DFT results

Sc2Au2Zn3(100) slab (C2/m), film 13.2 angstroms in thickness; mBEEF; WF 3.83 eV
ordered SnGe0.5Si1.5N4 (Cm), S_N defect (site 1 of 6), 1 of 16 replaced; TM (remark: doubtful: it includes the strain energy of another functional's geometry); substitutional energy 2.06 eV
InAl2B2As5 (R3m), (11-20) surface, 3.8 Å film; HISS; E_vac − E_VBM 6.13 eV
Sr3Zn3Si2Ge (R32); r2SCAN+D3(BJ) (remark: doubtful: it includes the strain energy of another functional's geometry); formation enthalpy -0.54 eV atom⁻¹
TaPd6Cu5 (Cmmm), (010) surface, 11.8 Å film; hybrid DFT (HSE06); density of states within about 0.2 eV of the Fermi energy 0.246 states/eV per atom
ScNiAl2(001) slab (Cmcm), film 16.6 angstroms in thickness; DFT (r2SCAN); average nearest-neighbor distance ⟨dNN⟩ 2.459 angstrom; slab thickness between the outermost nuclei 15.77 angstrom; minimum distance between any two atoms 2.377 angstrom
Mg3ZnAl3 (P63/m), Ga_Al defect, 1 of 12 replaced; DFT (LDA) (remark: doubtful); density of states within about 0.4 eV of the Fermi energy 0.371 states/eV per atom
ordered Al0.25Ga0.75PS3Se (P1); DFT (r2SCAN); direction-averaged hole mass mh (harmonic mean) 0.855 mₑ; mixing energy relative to AlPS3Se and GaPS3Se in the P1 structure 0.006 meV atom⁻¹
Sc6AgTe2(10-10) slab (P-62m), film 13.5 angstroms in thickness; rev-vdW-DF2; WF 3.54 eV
RuAl2 (I4/mmm); MACE-MPA-0 (machine-learned potential); average volume per atom 13.8 Å³/atom
KFeAlH6 (C2); SevenNet-l3i5+D3(BJ) (machine-learned potential) (remark: doubtful: it relaxed to a cell whose proportions differ from the given one's by over 8%); average volume per atom 10.0 Å³/atom
ScInF4 (P-1), Ga_Sc defect, 1 of 6 replaced; GAM (remark: doubtful: it includes the strain energy of another functional's geometry); substitutional energy 4.51 eV